We ran r2SCAN-D4/SMD//B3LYP-D4 on the attack of an F⁻ ion on GeH(GeH3)2–H (a cluster mimicking germanium) with Ge–H bond cleavage under aqueous conditions (1 M etchant, +2 explicit H2O, direct reaction, no adduct formed) (remark: this method missed its lab check; the change with temperature is unreliable; ωB97M-V's barriers for Ge and SiGe are far above those from measured etch rates) and found that its log10 of the Eyring rate per bond in s⁻¹ (80 °C, 1 mol/L of etchant) is -10.3.

When the Ge–H oxidation reaction between the germanium model cluster GeH(GeH3)2-H and H2O2 in water (1 further explicit water, etchant at 1 mol/L, one-step oxidation) is calculated with r2SCAN-D4/SMD//B3LYP-D4 (remark: this method missed its lab check; the change with temperature is unreliable; B3LYP-D4 and ωB97M-V disagree, so the saddle may be misplaced; ωB97M-V's barriers for Ge and SiGe are far above those from measured etch rates), the log10 of the Eyring rate per bond in s⁻¹ (80 °C, 1 mol/L of etchant) is -1.1.

When the silicon nitride wet-etch step in which water, aided by HF, cleaves the Si-N bond of the model cluster SiF3-NHSiH3 in aqueous solution (explicit solvation by 3 further H2O, 1 mol dm⁻³ etchant, by an associative mechanism) is calculated with LC-ωPBE-D3(BJ)/SMD//B3LYP-D4 (remark: this method missed its lab check; the change with temperature is unreliable; another path, with a much lower barrier, may be taken instead; rough, as its top isn't a saddle; ωB97M-V's Si-N barriers are far below those from measured etch rates), the log10 of the Eyring rate per bond in s⁻¹ (80 °C, 1 mol/L of etchant) is 6.9.

We ran PBE0-D3(BJ)/SMD//B3LYP-D4 on the aqueous cleavage of the Sn-O bond of Sn(OH)3-OSn(OH)3 (a cluster model of SnO2) by F⁻ (no further explicit waters, etchant at 1 mol/L, a path on which the metal first binds the new group) (remark: this method missed its lab check; the change with temperature is unreliable; the metal has fewer neighbors than in many solids, so may react far more easily than its film; the metal may hold too few waters; with so few waters the separated reactants lie too high, so the etchant seems too reactive; ωB97M-V's barriers on metals are below measured ones; forms with a further bridge, which can be much lower, were left out) and found that its log10 of the Eyring rate per bond in s⁻¹ (80 °C, 1 mol/L of etchant) is -2.2.

We ran PBE0-D3(BJ)/SMD//B3LYP-D4 on the aqueous oxidation of the Si-Si bond of SiH(SiH3)2-SiH3 (a cluster model of silicon) by H2O2 with H3O⁺ (3 additional explicit water molecules, 1 M preassociated etchant, single-step oxidation) (remark: this method missed its lab check; the change with temperature is unreliable) and found that its log10 of the Eyring rate per bond in s⁻¹ (80 °C, 1 mol/L of preassociated etchant) is -7.1.

We ran LC-ωPBE-D3(BJ)/SMD//B3LYP-D4 on the aqueous cleavage of the Ge-Si bond of Ge(OH)3-SiH3 (a cluster model of SiGe) by OH⁻ (3 further explicit waters, etchant at 1 mol/L, associative path) (remark: this method missed its lab check; the change with temperature is unreliable; ωB97M-V's barriers for Ge and SiGe are far above those from measured etch rates) and found that its log10 of the Eyring rate per bond in s⁻¹ (80 °C, 1 mol/L of etchant) is -2.7.

We ran r2SCAN-D4/SMD//B3LYP-D4 on aqueous Hf-O scission with HCl as the etching species (Hf(OH)2F-OHf(OH)3 cluster for HfO2) (3 additional explicit water molecules, 1 M preassociated etchant, incoming ligand binds to the metal first) (remark: this method missed its lab check; the change with temperature is unreliable; the metal has fewer neighbors than in many solids, so may react far more easily than its film; the metal may hold too few waters; ωB97M-V's barriers on metals are below measured ones; forms with a further bridge, which can be much lower, were left out) and found that its log10 of the Eyring rate per bond in s⁻¹ (80 °C, 1 mol/L of preassociated etchant) is 5.3.

We ran LC-ωPBE-D3(BJ)/SMD//B3LYP-D4 on aqueous Mo-O scission with HBr as the etching species (MoO2(OH)-OMoO2OH cluster for MoO3) (3 additional explicit water molecules, 1 M preassociated etchant, incoming ligand binds to the metal first) (remark: this method missed its lab check; the change with temperature is unreliable; the vibrations don't confirm a saddle; the metal has fewer neighbors than in many solids, so may react far more easily than its film; the metal may hold too few waters; ωB97M-V's barriers on metals are below measured ones; forms with a further bridge, which can be much lower, were left out) and found that its log10 of the Eyring rate per bond in s⁻¹ (80 °C, 1 mol/L of preassociated etchant) is 3.7.

When the breaking of the Si-C bond in a cluster model of SiC or SiCO, Si(OH)3-C(SiH3)3, through acid hydrolysis with H3O⁺ in water (explicit solvation by 3 further H2O, 1 mol dm⁻³ etchant, by an associative mechanism) is calculated with LC-ωPBE-D3(BJ)/SMD//B3LYP-D4 (remark: this method missed its lab check; the change with temperature is unreliable; probably too high, as the hydronium must stay beside the bond), the log10 of the Eyring rate per bond in s⁻¹ (80 °C, 1 mol/L of etchant) is -16.5 and the log10 of the Eyring rate per bond in s⁻¹ (160 °C, 1 mol/L of etchant) is -13.1.

When the aqueous cleavage of the Si-Si bond of Si(SiH3)(NH2)(OH)-SiH3 (a cluster model of silicon with nitrogen) by water (3 further explicit waters, in pure water, associative path) is calculated with PBE0-D3(BJ)/SMD//B3LYP-D4 (remark: this method missed its lab check; the change with temperature is unreliable), the log10 of the Eyring rate per bond in s⁻¹ (80 °C, in pure water) is 1.9 and the log10 of the Eyring rate per bond in s⁻¹ (160 °C, in pure water) is 2.3.

When the silicon nitride wet-etch step in which water, aided by NH3, cleaves the Si-N bond of the model cluster SiF3-N(SiH3)2 in aqueous solution (explicit solvation by 3 further H2O, 1 mol dm⁻³ etchant, by an associative mechanism) is calculated with PBE0-D3(BJ)/SMD//B3LYP-D4 (remark: this method missed its lab check; the change with temperature is unreliable; ωB97M-V's Si-N barriers are far below those from measured etch rates), the log10 of the Eyring rate per bond in s⁻¹ (80 °C, 1 mol/L of etchant) is 5.4.

When the aqueous cleavage of the Si-O bond of Si(OSiH3)2(CH3)-OSiH3 (a cluster model of a low-k organosilicate) by H2PO4⁻ (3 further explicit waters, etchant at 1 mol/L, associative path) is calculated with PBE0-D3(BJ)/SMD//B3LYP-D4 (remark: this method missed its lab check; the change with temperature is unreliable), the log10 of the Eyring rate per bond in s⁻¹ (80 °C, 1 mol/L of etchant) is 0.1 and the log10 of the Eyring rate per bond in s⁻¹ (160 °C, 1 mol/L of etchant) is 0.4.

When the aqueous cleavage of the Ge-Sn bond of GeF3-SnH3 (a cluster model of GeSn) by F⁻ (3 further explicit waters, etchant at 1 mol/L, associative path) is calculated with LC-ωPBE-D3(BJ)/SMD//B3LYP-D4 (remark: this method missed its lab check; the change with temperature is unreliable), the log10 of the Eyring rate per bond in s⁻¹ (80 °C, 1 mol/L of etchant) is -8.2.

We ran ωB97M-V/C-PCM//B3LYP-D4 on the aqueous cleavage of the Si-N bond of Si(OH)3-N(SiH3)2 (a cluster model of silicon nitride) by water (helped by H2SO4) (3 further explicit waters, etchant at 1 mol/L, its parts already together, associative path) (remark: this method missed its lab check; the change with temperature is unreliable; ωB97M-V's Si-N barriers are far below those from measured etch rates) and found that its log10 of the Eyring rate per bond in s⁻¹ (80 °C, 1 mol/L of preassociated etchant) is 4.0 and its log10 of the Eyring rate per bond in s⁻¹ (160 °C, 1 mol/L of preassociated etchant) is 3.5.

We ran ωB97M-V/C-PCM//B3LYP-D4 on the SiF3-OSi(NH2)3 + F⁻ reaction in water (Si–O cleavage, silicon oxynitride cluster model) (explicit solvation by 3 further H2O, 1 mol dm⁻³ etchant, by an associative mechanism) (remark: this method missed its lab check; the change with temperature is unreliable) and found that its log10 of the Eyring rate per bond in s⁻¹ (80 °C, 1 mol/L of etchant) is 4.8.

When aqueous Al-O scission with HF2⁻ as the etching species (AlF2(H2O)-OAl(OH)2(H2O) cluster for Al2O3) (3 additional explicit water molecules, 1 M etchant, pathway in which the metal first binds the incoming group) is calculated with r2SCAN-D4/SMD//B3LYP-D4 (remark: this method missed its lab check; the change with temperature is unreliable; the metal has fewer neighbors than in many solids, so may react far more easily than its film; the metal may hold too few waters; ωB97M-V's barriers on metals are below measured ones; forms with a further bridge, which can be much lower, were left out), the log10 of the Eyring rate per bond in s⁻¹ (80 °C, 1 mol/L of etchant) is 8.6.